Simulation summary

LaCuC (space group P42/mmc) by r2SCAN -> E_form -0.12 eV atom⁻¹